r2SCAN run on pyrochlore Ca2Os2O7 finished: theoretical density = 7.07 g cm⁻³, E_compound − E_competing phases = 8 meV atom⁻¹, atomization energy per atom = 5.67 eV/atom
r²SCAN+U run on CoCrVO5 [C2/c] finished: theoretical density = 4.25 g cm⁻³, E_compound − E_competing phases = 47 meV atom⁻¹
r²SCAN+U run on MnAlBO4 [Pnma] finished: theoretical density = 4.00 g cm⁻³, E_compound − E_competing phases = -1 meV atom⁻¹
r2SCAN run on KScTi2O6 [Amm2, orthorhombic] finished: theoretical density = 3.28 g cm⁻³, E_compound − E_competing phases = 47 meV atom⁻¹, atomization energy per atom = 6.38 eV/atom
r2SCAN run on Co2NbO6 [P-31m, trigonal] finished: theoretical density = 5.99 g cm⁻³, E_compound − E_competing phases = 50 meV atom⁻¹, atomization energy per atom = 5.47 eV/atom, DOS at the Fermi level = 0.57 per eV per atom
r²SCAN+D4 run on arsenous iodide [P-1, triclinic] finished: theoretical density = 4.70 g cm⁻³; vs observed: AsI3 (hexagonal, R-3): density = 4.73 g/cm³ (298 K)
r2SCAN run on YBiO4 [P2/c, monoclinic] finished: theoretical density = 7.62 g cm⁻³, E_compound − E_competing phases = -8 meV atom⁻¹, atomization energy per atom = 5.17 eV/atom
r2SCAN run on Ni2Os(CN)6 [P-31m, trigonal] finished: theoretical density = 3.96 g cm⁻³, E_compound − E_competing phases = 224 meV atom⁻¹, atomization energy per atom = 5.90 eV/atom
r2SCAN run on NaLa2Cu3P3 [P63/mmc, hexagonal] finished: theoretical density = 5.56 g cm⁻³, E_compound − E_competing phases = 31 meV atom⁻¹, atomization energy per atom = 4.35 eV/atom, DOS at the Fermi level = 0.43 per eV per atom
r²SCAN+U+rVV10 run on Mn2Cl5 [Cc, monoclinic] finished: theoretical density = 2.97 g cm⁻³, E_compound − E_competing phases = 45 meV atom⁻¹
r2SCAN run on CaNi2C [P6422, hexagonal] finished: theoretical density = 5.57 g cm⁻³, E_compound − E_competing phases = 74 meV atom⁻¹, atomization energy per atom = 4.87 eV/atom, DOS at the Fermi level = 0.24 per eV per atom
r²SCAN+U run on CuFeO(PO4) [C2/c, monoclinic] finished: theoretical density = 4.43 g cm⁻³
r²SCAN+U run on cobalt metaborate [P21/c, monoclinic] finished: theoretical density = 3.95 g cm⁻³
r2SCAN run on BaY2PdO5 [P4/mbm] finished: theoretical density = 6.68 g cm⁻³, atomization energy per atom = 6.13 eV/atom
r2SCAN run on lithium beryllium silicate [Pmn21, orthorhombic] finished: theoretical density = 2.74 g cm⁻³, E_compound − E_competing phases = 37 meV atom⁻¹, atomization energy per atom = 5.67 eV/atom; vs observed: Li2BeSiO4 (liberite, Pc): density = 2.688 g/cm³
r2SCAN run on LiCaVO4 [Imma, orthorhombic] finished: theoretical density = 3.19 g cm⁻³, atomization energy per atom = 5.63 eV/atom
PBE run on MgCoRh2 [Fm-3m] finished: theoretical density = 8.59 g cm⁻³, E_compound − E_competing phases = 119 meV atom⁻¹, atomization energy per atom = 4.61 eV/atom, DOS at the Fermi level = 1.35 per eV per atom
PBE run on HoHg2 [P6/mmm, hexagonal] finished: theoretical density = 13.02 g cm⁻³, E_compound − E_competing phases = 5 meV atom⁻¹, DOS at the Fermi level = 0.58 per eV per atom
r²SCAN+rVV10 run on MgSO3·5H2O [P1, triclinic], no spin finished: theoretical density = 1.97 g cm⁻³, atomization energy per atom = 3.86 eV/atom
r2SCAN run on beryllium tetrafluoroborate [P-4, tetragonal] finished: theoretical density = 2.33 g cm⁻³, E_compound − E_competing phases = 37 meV atom⁻¹, atomization energy per atom = 5.21 eV/atom
r2SCAN run on Rb2MgF4 [Fddd, orthorhombic] finished: theoretical density = 3.06 g cm⁻³, atomization energy per atom = 4.20 eV/atom
r2SCAN run on NaLuO2 [I41/amd] finished: theoretical density = 7.52 g cm⁻³, E_compound − E_competing phases = 15 meV atom⁻¹, atomization energy per atom = 5.82 eV/atom
r²SCAN+rVV10 run on SrPdS2 [Cmcm] finished: theoretical density = 4.66 g cm⁻³, E_compound − E_competing phases = 103 meV atom⁻¹, atomization energy per atom = 4.51 eV/atom
r2SCAN run on scandium(III) phosphate [F-43m, cubic] finished: theoretical density = 1.79 g cm⁻³, E_compound − E_competing phases = 154 meV atom⁻¹, atomization energy per atom = 6.14 eV/atom; vs observed: ScPO4 (pretulite, I41/amd): density = 3.71 g/cm³ (calculated from X-ray cell)
r2SCAN run on ScRe2Si2 [Pmmn] finished: theoretical density = 9.77 g cm⁻³, atomization energy per atom = 5.90 eV/atom, DOS at the Fermi level = 0.537 per eV per atom
r2SCAN run on Zr2Cu [P6222, hexagonal] finished: theoretical density = 7.13 g cm⁻³, E_compound − E_competing phases = 20 meV atom⁻¹, atomization energy per atom = 5.20 eV/atom, DOS at the Fermi level = 1.08 per eV per atom
r²SCAN+rVV10 run on Li2Rh3 [Pnma, orthorhombic] finished: theoretical density = 7.92 g cm⁻³, E_compound − E_competing phases = 147 meV atom⁻¹, atomization energy per atom = 4.12 eV/atom, DOS at the Fermi level = 0.96 per eV per atom
r²SCAN+rVV10 run on potassium pentavanadate [P31m, trigonal] finished: theoretical density = 3.14 g cm⁻³, E_compound − E_competing phases = -8 meV atom⁻¹, atomization energy per atom = 5.63 eV/atom
r²SCAN+rVV10 run on BaGdTh2As4 [Imma] finished: theoretical density = 7.67 g cm⁻³, E_compound − E_competing phases = 60 meV atom⁻¹, atomization energy per atom = 5.51 eV/atom, DOS at the Fermi level = 0.26 per eV per atom
r²SCAN+U run on Mn2Mo3O11 [C2, monoclinic] finished: theoretical density = 3.07 g cm⁻³
rev-vdW-DF2 run on dibromogermane [P21, monoclinic] finished: theoretical density = 3.52 g cm⁻³
r2SCAN run on SmMg5Tl3 [Amm2, orthorhombic] finished: theoretical density = 6.71 g cm⁻³, E_compound − E_competing phases = 5 meV atom⁻¹, DOS at the Fermi level = 0.42 per eV per atom